DFT results

## alpha-Al2O3 [R-3c], Ge on Al's site, charge 0, spin 1/2, about C3 symmetry, nucleus: Al with 6 O at 1.86 to 1.97 Å, 2.75 Å from the atom with the most spin
DD-PBE0 on HSE06 geometries results
remark: this charge is never the stable one
quadrupole coupling eQVzz/h of ²⁷Al: 2.37 MHz
net spin on the atom (in its Voronoi cell): -0.001 electrons

## wurtzite AlN [P6_3mc], antisite N on the Al sublattice (NAl), charge +1, spin 1/2, about Cs symmetry, nucleus: Al with 4 N at 1.86 to 1.98 Å, 2.85 Å from the atom with the most spin, mean of 2 alike
PBEsol on HSE06 geometries results
quadrupole coupling eQVzz/h of ²⁷Al: 7.54 MHz
net spin on the atom (in its Voronoi cell): 0.008 electrons